Formula & Symmetry & Case & Theory & Remark & Electron band mass [m0] \\
\hline
monoclinic CuInW2O8 & P2 & -2% [001] uniaxial strain & DFT-PBE & doubtful & 1.78 \\